InGaAl3O8 (Cm) by rMS-RPBEl (remark: doubtful: it includes the strain energy of another functional's geometry) -> Ga2Al3O8–In2Al3O8 mixing energy (C2/m endmembers as reference) 45.74 meV/atom